crystal  system  theory  remark  electron barrier Φe at the interface with negative bound polarization charge [eV]  electron injection barrier at the electrode to which the polarization points [eV]  φBp at the interface where P points from the electrode into the film [eV]  hole Schottky barrier height with polarization pointing toward the interface [eV]
MoSi2(110)/w-AlN(0001)/MoSi2(110) heterostructure under short-circuit boundary conditions  8 cation planes thick, tetragonal MoSi2 strained to fit the film, abrupt single-domain model  RPBE on r²SCAN+rVV10 geometries  the same calculation in HSE06 missed its lab check; an electrode reconstructed  2.40  2.35  1.93  1.98
a shorted capacitor of tetragonal (P4mm) PbTiO3 (001) between Al(001) electrodes  17 cation planes thick, ending in PbO, fcc Al strained to fit the film, abrupt single-domain model  HSE06 band edges on the r²SCAN+rVV10 line-up  this method missed its lab check; sensitive to the k-mesh; a band edge is near the Fermi level in r2SCAN+rVV10, so carriers may spill into the film  1.00  0.61  1.93  2.33
SrRuO3/t-PbTiO3 (P4mm)/SrRuO3 (001) junction with SrO-terminated electrodes at zero bias (short circuit)  9 cation planes thick, ending in TiO2, cubic perovskite SrRuO3 strained to fit the film, abrupt single-domain model, polarity named as it started  r²SCAN+rVV10  the same calculation in HSE06 missed its lab check; the film is so thin that its interfaces distort its middle; the film lost most of its polarization as it relaxed; sensitive to spin  0.77  0.74  1.05  1.08
orthorhombic (Pca2_1) HfO2(001) ferroelectric capacitor with Nb-terminated NbN(111) electrodes at zero bias  8 cation planes thick, rock-salt NbN strained to fit the film, abrupt single-domain model, polarization counted from cubic fluorite  LDA on r²SCAN+rVV10 geometries  the same calculation in HSE06 missed its lab check  1.11  1.72  3.23  2.62
orthorhombic (Pca2_1) Hf0.5Zr0.5O2(001) ferroelectric capacitor with Ti-terminated TiN(111) electrodes at zero bias  8 cation planes thick, ordered alloy, rock-salt TiN strained to fit the film, abrupt single-domain model, polarization counted from cubic fluorite, with Ti in place of all the outermost cations at its top interface, polarized away from the top interface  r²SCAN+rVV10  the same calculation in HSE06 missed its lab check; the film became distorted at an interface  1.28  0.48  3.29  4.09
shorted capacitor of polar (Pca21) Hf0.5Zr0.5O2 (001) on Ti-ended TiN(111) and under W(110)  8 cation planes thick, ordered alloy, rock-salt TiN and bcc W strained to fit the film, abrupt single-domain model, polarization counted from cubic fluorite, polarized toward the top interface  spin-polarized r²SCAN+rVV10 on geometries relaxed without spin  the same calculation in HSE06 missed its lab check  1.18  1.96  3.46  2.67
short-circuited W(110)/Hf0.5Zr0.5O2(001)/W(110) capacitor with a polar Pca2_1 film  8 cation planes thick, ordered alloy, bcc W strained to fit the film, abrupt single-domain model, polarization counted from cubic fluorite, with Nb in place of all the outermost cations and 1/2 O added for each outermost cation at its top interface, polarized toward the top interface  RPBE on r²SCAN+rVV10 geometries  the same calculation in HSE06 missed its lab check  1.38  1.36  2.77  2.79
short-circuited Mo(110)/Hf0.5Zr0.5O2(001)/Mo(110) capacitor with a polar Pca2_1 film  8 cation planes thick, ordered alloy, bcc Mo strained to fit the film, abrupt single-domain model, polarization counted from cubic fluorite, with Nb in place of all the outermost cations and 1/2 O added for each outermost cation at its top interface, polarized away from the top interface  PBEsol with a finer k-mesh on r²SCAN+rVV10 geometries  the same calculation in HSE06 missed its lab check  1.80  1.24  2.24  2.80